Formula; System; Functional; Remark; Result
OH-terminated α-cristobalite SiO2(101), 4.9 single SiOH/nm²; "reaction O-Hf(NEtMe)3* + MeNH2 → O-Hf(NHMe)(NEtMe)2* + HNEtMe (co-reactant's ligand exchange; following O-H* + Hf(NEtMe)4 → O-Hf(NEtMe)3* + HNEtMe; the grafted Hf is bonded to one O and one OH of the surface), 1.63 nm² cell"; rev-vdW-DF2//r2SCAN+rVV10; "r2SCAN+rVV10 missed its lab check on barriers; a barrierless path may exist; a lower path may exist"; "E_a (relative to the adsorbed state) 1.07 eV; transition-state energy relative to the separated reactants 0.26 eV"
Si(111) with one H on each top Si atom; etch step (*Si)3SiCl + Cl2(g) → (*Si)2SiCl2 + *SiCl (Cl2 breaking the Si-Si back bond), 1.15 nm² cell; RPBE//r2SCAN+rVV10; "r2SCAN+rVV10 missed its lab check on barriers; a lower path may exist"; "activation energy E_a, referenced to the adsorbed state 1.09 eV; transition-state energy relative to the separated reactants 1.25 eV; max_(i<j) (E_j − E_i) along the reaction path 1.25 eV"